Simulation summary

compound & space group & method & result \\
\hline
ScTi4Se8 & C2 & r2SCAN meta-GGA & elastic constant (C46) -5.9 GPa \\
orthorhombic ordered TlTe$_{0.5}$S$_{1.5}$ & Pnma & r2SCAN+rVV10 & elastic constant (C11) 27.5 GPa; elastic constant (C12) 20.6 GPa; elastic constant (C13) 10.0 GPa; elastic constant (C22) 47.0 GPa; elastic constant (C23) 20.4 GPa; elastic constant (C33) 50.0 GPa \\
hexagonal FeCa$_{6}$N$_{5}$ & P6$_{3}$/mcm & r2SCAN meta-GGA & elastic constant (C11) 148 GPa; elastic constant (C12) 65.9 GPa; elastic constant (C13) 37.6 GPa; elastic constant (C33) 167 GPa; elastic constant (C44) 26.9 GPa \\
monoclinic AsSF & P2$_{1}$/m & r2SCAN+rVV10 & elastic constant (C11) 33.5 GPa; elastic constant (C12) 4.2 GPa; elastic constant (C13) 9.4 GPa; elastic constant (C22) 135 GPa; elastic constant (C23) 12.0 GPa; elastic constant (C33) 17.1 GPa \\
monoclinic SmKP$_{2}$S$_{6}$ & P2$_{1}$ & r2SCAN meta-GGA & elastic constant (C11) 47.5 GPa; elastic constant (C12) 16.9 GPa; elastic constant (C13) 13.1 GPa; elastic constant (C22) 43.4 GPa; elastic constant (C23) 15.0 GPa; elastic constant (C33) 28.4 GPa \\
tetragonal In$_{3}$YLa$_{2}$ & P4/mmm & r2SCAN meta-GGA & elastic constant (C11) 65.9 GPa; elastic constant (C12) 48.6 GPa; elastic constant (C13) 46.7 GPa; elastic constant (C33) 71.7 GPa; elastic constant (C44) 41.9 GPa; elastic constant (C66) 43.7 GPa \\
monoclinic Al$_{3}$ZnSc$_{6}$ & P2$_{1}$/m & r2SCAN meta-GGA & elastic constant (C44) 40.8 GPa; elastic constant (C55) 29.6 GPa; elastic constant (C66) 48.8 GPa; elastic constant (C15) -14.8 GPa; elastic constant (C25) 10.2 GPa; elastic constant (C35) 3.6 GPa \\
orthorhombic CuAu$_{2}$Si & Imm2 & r2SCAN meta-GGA & elastic constant (C11) 103 GPa; elastic constant (C12) 113 GPa; elastic constant (C13) 94.8 GPa; elastic constant (C22) 255 GPa; elastic constant (C23) 113 GPa; elastic constant (C33) 190 GPa \\